With r2SCAN+rVV10, we obtain for the reaction Hf(acac)3* + Hacac(g) → Hf(acac)4* + H* (on O) at a top Hf atom (originally bonded to 6 O) on clean (-111)-oriented slab of monoclinic HfO2 (in-plane supercell area: 1.31 nm2) (remark: not checked against measurements; a state may be metastable; crowded by its periodic images) a reaction energy of ligand uptake of -1.18 eV.
With rev-vdW-DF2//r2SCAN+rVV10, we obtain for the reaction AlBr* + F* + HBr(g) → AlBr2* + HF(g) at a top Al atom (originally bonded to 5 F) on α-AlF3(11-20) slab (in-plane supercell area: 1.39 nm2) (remark: not checked against measurements; a state may be metastable) a reaction energy of ligand uptake of 0.81 eV.
With RPBE//r2SCAN+rVV10, we obtain for the reaction Zr(hfac)2* + F* + Hhfac(g) → Zr(hfac)3* + HF(g) at a top Zr atom (originally bonded to 6 F) on non-crystalline ZrF4 (in-plane supercell area: 1.39 nm2) (remark: not checked against measurements; a state may be metastable; crowded by its periodic images; one site of one small amorphous model) a reaction energy of ligand uptake of 2.95 eV.
With r2SCAN+rVV10, we obtain for the reaction HfH3* + F* + H2(g) → HfH4* + HF(g) at a top Hf atom (originally bonded to 6 F) on HfF4(-111) facet (in-plane supercell area: 1.78 nm2) (remark: not checked against measurements) a reaction energy of ligand uptake of 2.18 eV.